First-principles data

## aluminium nitride, Pt dopant on an Al site (PtAl), charge 0, spin 3/2, about C3v symmetry, nucleus: Al with 4 N at 1.87 to 1.89 Å, 3.1 Å from the atom with the most spin, mean of 3 alike
r2SCAN on HSE06 geometries results
quadrupole coupling eQVzz/h of ²⁷Al: 2.59 MHz
net spin on the atom (in its Voronoi cell): 0.008 electrons